Computed values

PBEsol predicts that trigonal Al2Ga3InN6 (P3m1, No. 156) has a unit-cell parameter a of 3.210 angstrom, a unit-cell parameter c of 15.75 angstrom, a ρ_calc of 5.460 g/cm³ and a mean nearest-neighbour (NN) spacing of 1.934 angstrom.